Simulation summary

| Crystal | Symmetry | Functional | Result |
|---|---|---|---|
| In6TeSe2S3 | Cm | PBE+D3(BJ) | lattice constant a 6.945 Å; lattice constant b 12.03 Å; lattice constant c 8.590 Å; density 5.143 g/cm³; mean distance to the nearest neighbour 2.617 Å; β of the conventional cell 105.5 ° |
| Li2Se | Fm-3m, No. 225 | DFT-LDA | Poisson's ratio (Hill average) 0.198; longitudinal speed of sound in a polycrystal 5.034 km/s; transverse speed of sound in a polycrystal 3.090 km/s; elastic Debye temperature 396.8 K |